Calculated properties

According to PBE0-D3(BJ) on r²SCAN+rVV10 geometries, the reaction Si-N + NH3 → Si-NH2 + H-N of one molecule with one Si-N bond in non-crystalline Si3N4 (for the bond with the lowest-energy transition state found) (remark: barely checked against measurements; a learned potential made the glass; probably about 0.2 eV too low, to judge by coupled cluster on molecules; the attacked bond doesn't fully break) has an activation barrier (from the molecule's lowest state beside the bond) of 1.32 eV.

At the r²SCAN on r²SCAN+rVV10 geometries level, a surface Hf atom (bonded to 5 O and 2 F; 1.4 Å below the surface's top heavy atom; one of 4 alike) of fluorine-terminated m-HfO2(001) with a bridging F density of 7.6 nm⁻² (remark: one of several forms of this termination; the surface is metastable, as it has a lower form) shows a Bader charge of Hf (ground state) of 2.68 e and a Bader charge of Hf (with the core hole, counting its charge) of 2.85 e.

According to LAK on r²SCAN geometries, a Ga atom (bonded to 4 O; 3.51 Å from the defect) at an O vacancy (charge 0; the missing O was bonded to 2 Ga and 1 Zn; nearest metals Zn at 1.3 Å, Ga at 1.6 Å, Ga at 1.7 Å, Ga at 3.5 Å and In at 3.8 Å) in low-density amorphous InGaZnO4 (4.75 g/cm³) (remark: such values missed their lab check; a learned potential made the glass; the sign means little, as η is near 1) has a quadrupole coupling C_Q of ⁷¹Ga of 11.6 MHz.

According to DFT (r2SCAN), a nearest-neighbor N_O–F_i pair in α-quartz SiO2 (No. 154) (charge -1, C1 symmetry, local vibrational mode: the only one, an asymmetric Si-N-Si stretch, in a phonon gap) (remark: its lab check passed, but had no case like this) has an isotope shift of the harmonic wavenumber (¹⁵N in place of ¹⁴N at the defect's N) of -20.9 cm-1.

According to DFT (r2SCAN), an O atom (bonded to 2 In and 2 Zn at 1.93 to 2.39 Å) in non-crystalline In-Zn oxide of metal composition In:Zn = 2:1 (quenched, defect-free, sample ID 1) (remark: such values missed their lab check; a learned potential made the glass) has a quadrupole coupling C_Q of ¹⁷O of 1.17 MHz and a field-gradient asymmetry η of 0.42.

At the r²SCAN+rVV10 on rev-vdW-DF2 geometries level, an ordered monolayer of the phosphonic acid C12H27O3P (R-PO(OH)2 → RPO3* + H2, R = dodecyl) on clean W(110) (grafting density 4.72 molecules/nm², 1 per simulation cell) (remark: this kind of calculation missed its lab check; such changes were mostly too negative) shows a change in work function on coating of -1.76 eV.

At the r²SCAN+rVV10 level, the etch step (*Si)3Si• + NF3(g) → (*Si)3SiF + NF2(g) (the dangling bond taking F from NF3) on H-terminated Si(111) (one H per surface Si atom) (periodic slab with a lateral area of 1.15 nm²) shows a length of the new Si-F bond in the product of 1.62 Å.

At the LAK ΔSCF on r²SCAN geometries level, an O atom (bonded to 2 Zr at 2.10 to 2.13 Å and 2 Hf at 2.15 to 2.35 Å; 4.4 Å into the orthorhombic Hf0.5Zr0.5O2 from the electrode's outer plane that the polarization points away from) in a stack of W(001)/orthorhombic Hf0.5Zr0.5O2/W(001) stack (remark: atoms' shifts narrowly missed their lab check; one small model of the interface; the oxide's binding energies are probably too high) shows a core-level O 1s binding energy (from the Fermi level, calibrated to one measured line) of 531.59 eV.

According to RPBE on r²SCAN+rVV10 geometries, individual Y atom on a free-standing 1H-WS2 membrane with a single-atom W vacancy (remark: not checked against measurements; leaving the opening costs more) has a barrier to pass through the sheet from its deepest site of 3.38 eV.

At the DFT (PBEsol) level, Hf-substituted perovskite SrTiO3 (1 Hf on Ti sites per 4 formula units) (epitaxial (110) film, +2% in-plane biaxial strain, P1 symmetry, axes apc ≤ bpc) (remark: the same calculation in r2SCAN+rVV10 missed its lab check; for one orientation of the dopants; the cell is polar, so this may be a frozen ferroelectric's response; r2SCAN+rVV10 missed a lab check of how strain shifts anatase's soft mode; omits the quantum motion that keeps real SrTiO3 non-polar) shows a soft-mode frequency along a of 38 cm-1, a soft-mode frequency along b of 154 cm-1, a soft-mode frequency along c of 56 cm-1, a soft-mode share of the ionic permittivity along a of 0.32, a soft-mode share of the ionic permittivity along b of 0.11 and a soft-mode share of the ionic permittivity along c of 0.12.

At the harmonic transition-state theory on RPBE//rev-vdW-DF2 level, the CCCHCHC(C)CC* fragmentation step giving CHCHCC* + CCCC* on an Ru(10-15) slab shows a log10 of the forward rate constant in s⁻¹ (200 °C) of -1.4, a log10 of the forward rate constant in s⁻¹ (300 °C) of 1.2, a log10 of the forward rate constant in s⁻¹ (400 °C) of 3.1 and a log10 of the backward rate constant in s⁻¹ (300 °C, per site at unit coverages) of 1.5.

At the r²SCAN+rVV10 level, a freestanding (11-20)-oriented α-Al2O3 (corundum structure, R-3c) film 2 cation layers thick (indices based on a 4.8 × 4.8 × 13.0 Å unit cell, bare surfaces) (remark: not checked against measurements; it may have no barrier to the lower form; only metastable) shows a spacing between cation layers 1 and 2 (counted from the surface, mean of both faces) of 2.313 Å.

At the r²SCAN-D4//PBE0-D3(BJ) level, the gas-phase reaction Sc(C5Me5)3 → Sc(C5Me5)2 + C5Me5 (remark: not checked against measurements) shows a bond dissociation enthalpy at 298 K of 116.5 kJ/mol.

According to rev-vdW-DF2, CH3C(CH)O adsorbed on Cu(111) has a shortest bond from adsorbate C to surface Cu of 2.02 Å, a shortest bond from adsorbate O to surface Cu of 1.97 Å, a C-H bond length within the adsorbate of 1.10 Å, a longest C-C bond length within the adsorbate of 1.51 Å and a C-O bond length within the adsorbate of 1.29 Å.

According to r²SCAN-D4//ωB97X-D3(BJ), the gas-phase ion-pair formation e⁻ + SiEt(OMe) → SiEt⁺ + OCH3⁻ + e⁻ (remark: not checked against measurements) has a thermochemical threshold energy at 0 K of 9.92 eV.

At the PBEsol on r²SCAN geometries level, the recoil ejection of Mo from the surface of clean Mo(211) (kick along the outward normal to the Mo atom, which has 8 Mo-Mo bonds to the surface and is outermost, 0.97 nm² cell at 0 K) (remark: the same calculation in r2SCAN missed its lab check on differences between elements' cohesive energies) shows a frozen-atom removal energy (to take neutral Mo far away with every atom frozen) of 8.38 eV.

At the PBEsol on r²SCAN geometries level, the coherent twin boundary on (111) in Al (No. 225) (2% biaxial tensile strain in the plane) (remark: not checked against measurements) shows a fault energy of 59.7 mJ/m².

At the hybrid DFT (HSE06) level, interstitial Fe in HfZrO4 (P-1) (an ordered alloy) (remark: a lower state may be missing; this method missed its lab check) shows a lowest stable charge of -1 e.

According to transition-state theory on PBE0-D3(BJ) on r²SCAN+rVV10 geometries, one H2 molecule in non-crystalline MgSiO3 (remark: not checked against measurements; a learned potential made the glass; uncertain by an order of magnitude or more; a real film may be far more permeable; in some cells counted from a lower form of the glass, or a lower path may be missing) has a log10 of the permeability in mol/(m s Pa) (dilute gas, 25 °C, median over 5 cells) of -35.9, a log10 of the permeability in mol/(m s Pa) (dilute gas, 200 °C, median over 5 cells) of -27.6, a log10 of the permeability in mol/(m s Pa) (dilute gas, 400 °C, median over 5 cells) of -23.4 and a log10 of the permeability in mol/(m s Pa) (dilute gas, 900 °C, median over 5 cells) of -19.1.

According to LAK on r²SCAN geometries, a Ga atom (bonded to 4 O; 3.94 Å from the defect) at interstitial H (charge +1; as a hydroxyl; nearest metals Zn at 2.3 Å, In at 2.4 Å, In at 2.5 Å, Zn at 2.6 Å and In at 3.0 Å) in amorphous indium gallium zinc oxide with an atomic ratio of In:Ga:Zn = 5:1:6 (remark: such values missed their lab check; a learned potential made the glass) has a quadrupole coupling C_Q of ⁷¹Ga of 18.9 MHz.

At the DFT (r2SCAN) level, Mo-doped polar orthorhombic (Pca2_1) Hf0.5Zr0.5O2 with Mo on 12.5% of the cation sites and compensating vacancies on 6.25% of the cation sites (fully relaxed, single Zr14Hf12Mo4O64 SQS) (remark: not checked against measurements; the polar phase is strongly distorted) shows a mean optical permittivity of 5.01.

According to DFT (r2SCAN), interstitial H next to interstitial O in monoclinic ZrO2 (P21/c) (charge +1, on the O site with 3 Zr at 2.05 to 2.16 Å) has a Bader charge of O (one atom 0.9 Å from the defect's centre) of -1.35 e, a Bader charge of Zr (one atom 1.7 Å from the defect's centre) of 2.66 e, a Bader charge of O (one atom 1.7 Å from the defect's centre) of -0.71 e, a Bader charge of Zr (one atom 2.2 Å from the defect's centre) of 2.67 e, a Bader charge of O (one atom 2.3 Å from the defect's centre) of -1.35 e and a Bader charge of Zr (one atom 2.5 Å from the defect's centre) of 2.65 e.

According to DFT (PBEsol), a vacancy of Mo in alpha-MoSi2 (I4/mmm) (remark: not checked against measurements) has a change in formation energy at a hydrostatic volume change of -1.5% of -69 meV, a change in formation energy at a hydrostatic volume change of +1.5% of 55 meV, a change in formation energy at -2% biaxial strain in the (001) plane of -281 meV, a change in formation energy at +2% biaxial strain in the (001) plane of 127 meV, a change in formation energy at -1% strain under uniaxial stress along [100] of -48 meV and a change in formation energy at +1% strain under uniaxial stress along [100] of 28 meV.